Simulation summary

Al3PAs2 (P3m1), at 3 GPa | r²SCAN | lattice constant a: 3.920 Å | c: 9.603 Å | ρ: 3.402 g/cm^3 | average nearest-neighbor distance: 2.385 Å | distance from phosphorus to the closest atom in its first coordination shell: 2.346 Å | d_max from P to its first coordination shell: 2.379 Å
Rb2PtSe2 (Immm), +2.4% biaxial strain in the (100) plane | SOGGA | lowest ω_opt(Γ) (< 0 if imaginary): 48.76 1/cm
dolomite-type SrMgC2O6, +2% biaxial strain in the (0001) plane, other dimensions held | HSE06+BSE | lowest direct exciton binding energy: 3.136 eV | energy of the first bright exciton: 6.337 eV | n_BSE(589 nm): 1.697
BaCu2O2 (I41/amd), at 9 GPa | GGA-PBEsol (remark: without LO-TO splitting) | top zone-centre optical mode: 641 1/cm
Cs2BaZn2Se4 (C2/m) | AM05 (remark: doubtful) | hole effective mass m_h* harmonically averaged over directions: 0.939 m_0
BaMgAsBr (P4/nmm), -1% biaxial strain in the (110) plane | GGA-PBEsol (remark: doubtful) | mean electronic dielectric constant ε_∞: 7.356 | direction-averaged n(0): 2.712
Li2AcAlTe3S (Cm) | GGA-PBEsol | cell volume per atom: 26.3 Å^3/atom
Pt2AgCu (P4mm) | r²SCAN | basal-plane resistivity due to electron-phonon scattering at 300 K: 6.338 μΩ-cm | phonon-induced electrical resistivity in the c direction at 300 K: 10.20 μΩ-cm | electron-phonon coupling constant λ: 0.244 | electron mean free path at 300 K: 14.07 nm